## Sr<sub>2</sub>HfSe<sub>4</sub> (I4/mmm, #139)
DFT (PBEsol) results
shear modulus (Hill average): 22.97 GPa
Young's modulus (Hill average): 60.50 GPa
elastic constant C11: 115.2 GPa
elastic constant C12: 21.92 GPa
elastic constant C13: 30.13 GPa
elastic constant C33: 102.0 GPa

## Li<sub>2</sub>ZnGeTe<sub>4</sub> (I-4, #82)
PET-OMat-S (machine-learned potential) results
shear modulus (Hill average): 13.09 GPa
Young's modulus (Hill average): 33.60 GPa
elastic constant C11: 36.95 GPa
elastic constant C12: 18.37 GPa
elastic constant C13: 20.78 GPa
elastic constant C33: 39.05 GPa

## Cs<sub>2</sub>Ga<sub>2</sub>Br<sub>3</sub>Cl<sub>3</sub> (P1, #1)
DFT (PBEsol) results
shear modulus (Hill average): 2.80 GPa
Young's modulus (Hill average): 7.50 GPa
highest zone-centre vibration of the computed cell: 344.3 cm⁻¹
Poisson's ratio (Hill average): 0.341
longitudinal speed of sound in a polycrystal: 1.842 km/s
transverse speed of sound in a polycrystal: 0.904 km/s

## NaAgLiRhH6 (P3m1)
PET-OMat-S (machine-learned potential) results
shear modulus (Hill average): 14.15 GPa
Young's modulus (Hill average): 34.09 GPa
highest zone-centre vibration of the computed cell: 1866 cm⁻¹
Poisson's ratio (Hill average): 0.205

## CaIrNiSi2 (I-4m2)
PET-OMat-S (machine-learned potential) results
shear modulus (Hill average): 64.82 GPa
Young's modulus (Hill average): 164.5 GPa
elastic constant C11: 190.6 GPa
elastic constant C12: 63.96 GPa
elastic constant C13: 89.62 GPa
elastic constant C33: 205.0 GPa

## Ga<sub>3</sub>AlP<sub>2</sub>N<sub>2</sub> (Pm, #6)
DFT (PBEsol) results
shear modulus (Hill average): 66.91 GPa
Young's modulus (Hill average): 169.7 GPa
highest zone-centre vibration of the computed cell: 659.0 cm⁻¹
energy of mixing from Ga3AlP4 and Ga3AlN4 in the Pm structure: 162.8 meV/atom
Poisson's ratio (Hill average): 0.268
Vickers hardness (empirical estimate): 10.10 GPa

## YSc2InN4 (R3m)
DFT (PBEsol) results
shear modulus (Hill average): 117.6 GPa
Young's modulus (Hill average): 292.9 GPa
elastic constant C11: 371.8 GPa
elastic constant C12: 110.7 GPa
elastic constant C13: 98.44 GPa

## InAl3Ga3P4Sb3 (Cm)
PET-OMat-S+D3(BJ) (machine-learned potential) results
shear modulus (Hill average): 33.80 GPa
Young's modulus (Hill average): 86.04 GPa
highest zone-centre vibration of the computed cell: 427.2 cm⁻¹
energy of mixing from InGa6P4Sb3 and InAl6P4Sb3 in the Cm structure: 0.502 meV/atom
Poisson's ratio (Hill average): 0.273
Vickers hardness (empirical estimate): 5.103 GPa